YIrP [P-62m] | MS-PBEl (remark: doubtful: it includes the strain energy of another functional's geometry) | formation enthalpy: -1.10 eV/atom
hexagonal AuCaP [No. 194] | r2SCAN | formation enthalpy: -1.01 eV/atom
monoclinic AgYS$_2$ [No. 5] | PET-OMAD-S (machine-learned potential) | formation enthalpy: -1.36 eV/atom
orthorhombic CdTi$_2$N [No. 63] | PET-OMat-S (machine-learned potential) | formation enthalpy: -1.00 eV/atom
tetragonal MgAs$_2$ [No. 98] | PBEsol | formation enthalpy: -0.30 eV/atom
tetragonal AlGaCu$_2$Se$_4$ [No. 82] | r2SCAN | formation enthalpy: -0.66 eV/atom
NaBa2TlI6 [R3] | r2SCAN+D4 | formation enthalpy: -1.85 eV/atom
tetragonal WMoSrBaO$_8$ [No. 119] | PBEsol | formation enthalpy: -2.63 eV/atom